Simulation summary

compound & symmetry & case & theory & remark & result \\
\hline
C-type yttrium oxide & - & germanium-vacancy pair (GeY–VO), charge 0, spin 1/2, on the Y site with 6 O at a mean 2.28 Å, about C1 symmetry, nucleus: O with 1 Ge at 1.92 Å and 3 Y at 2.31 to 2.44 Å, 1.92 Å from the atom with the most spin & r2SCAN on HSE06 geometries & this charge is never the stable one; in a test radical the isotropic part was over 25% off the all-electron value & isotropic ¹⁷O hyperfine coupling a -18.9 MHz; axial ¹⁷O hyperfine coupling b (A∥ = a + 2b) -7.85 MHz \\
hafnium oxide (HfO2) & Pca21, no. 29 & aluminum-silicon pair (AlHf–SiHf), charge 0, spin 1/2, about C1 symmetry, nucleus: O with 1 Al at 1.89 Å and 2 Hf at 2.07 to 2.20 Å, 2.38 Å from the atom with the most spin & HSE06 & a lower, rearranged state exists; the electron may be partly the host's own & isotropic ¹⁷O hyperfine coupling a -32.8 MHz; axial ¹⁷O hyperfine coupling b (A∥ = a + 2b) -27.4 MHz; quadrupole coupling eQVzz/h of ¹⁷O -1.22 MHz; field-gradient asymmetry η 0.19; net spin on the atom (in its Voronoi cell) 0.161 electrons; net s spin on the atom (in its PAW sphere) 0.005 electrons \\
alpha-alumina & R-3c, no. 167 & gold interstitial defect (Au_i), charge 0, spin 1/2, about C1 symmetry, nucleus: O with 3 Al at 1.80 to 1.90 Å and 1 Au at 2.19 Å, 2.19 Å from the atom with the most spin & PBEsol on HSE06 geometries & this charge is never the stable one & isotropic ¹⁷O hyperfine coupling a -120 MHz; axial ¹⁷O hyperfine coupling b (A∥ = a + 2b) -20.3 MHz; quadrupole coupling eQVzz/h of ¹⁷O -1.60 MHz; net spin on the atom (in its Voronoi cell) 0.126 electrons \\
magnesium oxide (MgO) & - & boron-vacancy pair (BMg–VO), charge 0, spin 1/2, about Cs symmetry, nucleus: O with 6 Mg at 2.09 to 2.18 Å, 4.55 Å from the atom with the most spin, mean of 2 alike & r2SCAN on HSE06 geometries & in a test radical the isotropic part was over 25% off the all-electron value & isotropic ¹⁷O hyperfine coupling a -16.9 MHz; axial ¹⁷O hyperfine coupling b (A∥ = a + 2b) -1.63 MHz \\
HZO (HfZrO4) & Pc, no. 7 & nitrogen-yttrium pair (NO–YHf), polar orthorhombic phase, Hf and Zr in alternate (001) planes, charge +3, spin 1/2, on the O site with 2 Hf and 1 Zr at a mean 2.11 Å, about C1 symmetry, nucleus: O with 1 N at 1.35 Å, 1 Hf at 2.23 Å, 1 Zr at 2.34 Å and 1 Y at 2.45 Å, 1.35 Å from the atom with the most spin & PBEsol on HSE06 geometries & - & isotropic ¹⁷O hyperfine coupling a -10.3 MHz; axial ¹⁷O hyperfine coupling b (A∥ = a + 2b) -23.3 MHz; quadrupole coupling eQVzz/h of ¹⁷O -11.2 MHz; net spin on the atom (in its Voronoi cell) 0.136 electrons \\
beta-gallium oxide & - & indium-magnesium pair (InGa–MgGa), charge +1, spin 1, on the Ga site with 6 O at a mean 2.00 Å and the Ga site with 6 O at a mean 2.00 Å, about C1 symmetry, nucleus: O with 2 Ga at 1.91 to 2.10 Å and 1 Mg at 2.12 Å, 3.17 Å from the atom with the most spin & HSE06 & - & isotropic ¹⁷O hyperfine coupling a -26.4 MHz; axial ¹⁷O hyperfine coupling b (A∥ = a + 2b) -64.6 MHz; quadrupole coupling eQVzz/h of ¹⁷O -14.0 MHz; field-gradient asymmetry η 0.43; net spin on the atom (in its Voronoi cell) 0.874 electrons; net s spin on the atom (in its PAW sphere) 0.013 electrons \\
monoclinic ZrO2 & P21/c & Si on Zr's site next to a vacancy of O, charge +1, spin 1/2, on the O site with 3 Zr at a mean 2.09 Å, about C1 symmetry, nucleus: O with 3 Zr at 2.05 to 2.13 Å, 3.49 Å from the atom with the most spin & r2SCAN on HSE06 geometries & this charge is never the stable one; in a test radical the isotropic part was over 25% off the all-electron value & isotropic ¹⁷O hyperfine coupling a -11.5 MHz; axial ¹⁷O hyperfine coupling b (A∥ = a + 2b) -3.66 MHz \\
anatase titanium dioxide & I41/amd, no. 141 & fluorine-nitrogen pair (FO–NO), charge +1, spin 1/2, about Cs symmetry, nucleus: O with 3 Ti at 1.81 to 2.06 Å, 2.55 Å from the atom with the most spin & HSE06 & this charge is never the stable one & isotropic ¹⁷O hyperfine coupling a -1.48 MHz; axial ¹⁷O hyperfine coupling b (A∥ = a + 2b) -1.56 MHz; quadrupole coupling eQVzz/h of ¹⁷O 1.09 MHz; field-gradient asymmetry η 0.67; net spin on the atom (in its Voronoi cell) 0.011 electrons; net p spin on the atom (in its PAW sphere) 0.010 electrons \\